Computed values

Formula  Functional  Shortest Bi-C distance (centre to ligand) [Å]  Longest Bi-C distance (centre to ligand) [Å]  Bi-N distance (centre to ligand) [Å]  Intrinsic atomic orbital charge on the central Bi [e]  Bader charge on the central Bi [e]
gaseous BiMe2(NMe2)  PBE0-D3(BJ)  2.243  2.258  2.153  0.86  1.13